Calculated properties

bare Mo(110) versus amorphous Si3N4 with 4.3 NH2 and 4.3 NH per nm², initial uptake of MoF6 with no inhibitor, precursor at 10 Pa | transition-state theory on optB88-vdW//r²SCAN+rVV10 (no better than guessing on published processes) (remark: r2SCAN+rVV10 missed its lab check on sticking probabilities; first steps on ideal surfaces, not a film's selectivity; one patch of a glass that a learned potential made; the slab has a lower form; this approach missed its lab check on selectivity; uptake on Mo(110) may be too high) | log10(R_Mo(110)/R_Si$_{3}$N$_{4}$) for uptake at 250 °C 0.5 | log10(R_Mo(110)/R_Si$_{3}$N$_{4}$) for uptake at 400 °C 1.8